Calculated properties

WMoN2 (Pmm2), Nb substituting for W, 1 in 8 by DFT (PBE) => unit-cell parameter a 2.874 Å, unit cell dimension b 2.874 Å, c 4.990 Å, average distance from the dopant site to its 6 nearest neighbors 2.208 Å, ΔV/V (per-atom volumes) 0.290 %
Sc2InAlO6 (R3) by DFT (PBE) => unit-cell parameter a 5.285 Å, c 14.16 Å
antimony sulfide (C2/m, No. 12), As_S center (3-fold site), 1 out of 18 by r2SCAN+D3(BJ) (remark: doubtful) => unit-cell parameter a 14.44 Å
selenium (Pbam, No. 55), I_Se center, 6.25% I doping by DFT (PBEsol) => unit-cell parameter a 4.109 Å, unit cell dimension b 8.241 Å, c 2.787 Å, average distance from the dopant site to its 6 nearest neighbors 3.058 Å, ΔV/V (per-atom volumes) 5.741 %
zinc selenide, (110) slab, around 8 Å in thickness by DFT (PBEsol) => unit-cell parameter a 3.981 Å, unit cell dimension b 5.630 Å, average nearest-neighbor distance ⟨dNN⟩ 2.391 Å, z_max − z_min of the atomic positions 6.360 Å
ordered KIn0.5Al0.5 (I-4m2, No. 119) by DFT (PBEsol) => unit-cell parameter a 5.454 Å, c 7.709 Å, theoretical density 3.187 g/cc, average nearest-neighbor distance ⟨dNN⟩ 3.339 Å, mean K–neighbor distance (8 nearest neighbors) 3.339 Å
TaZrSi4 (F222, No. 22) by DFT (PBEsol) => unit-cell parameter a 4.927 Å, unit cell dimension b 8.442 Å, c 8.751 Å, theoretical density 7.016 g/cc, average nearest-neighbor distance ⟨dNN⟩ 2.586 Å, mean Ta–neighbor distance (10 nearest neighbors) 2.754 Å
ThSb (Fm-3m) by r2SCAN meta-GGA => unit-cell parameter a 6.375 Å, theoretical density 9.069 g/cc, average nearest-neighbor distance ⟨dNN⟩ 3.188 Å, shortest interatomic contact 3.188 Å [expt.: a = 6.32 Å (rock-salt)]
Ga3Ru (P4_2/mnm, No. 136), Pb_Ga center (3-fold site), 4.17% Pb doping by DFT (PBEsol) => unit-cell parameter a 6.466 Å, c 6.729 Å, average distance from the dopant site to its 3 nearest neighbors 2.655 Å, ΔV/V (per-atom volumes) 1.547 %
SbNbS4 (P-6m2, No. 187), Ti_Nb center, 1 out of 4 by PBE+D3(BJ) => unit-cell parameter a 3.427 Å, c 11.93 Å, average distance from the dopant site to its 6 nearest neighbors 2.478 Å, ΔV/V (per-atom volumes) 0.309 %
ordered In1.5Al0.5O3 (R3, No. 146), Hg_In center (site 3 of 3), 1 out of 12 by r2SCAN meta-GGA => unit-cell parameter a 5.345 Å, c 14.13 Å, average distance from the dopant site to its 6 nearest neighbors 2.333 Å, ΔV/V (per-atom volumes) 0.750 %
CrV (Pm-3m, No. 221) by DFT (PBEsol) => unit-cell parameter a 2.877 Å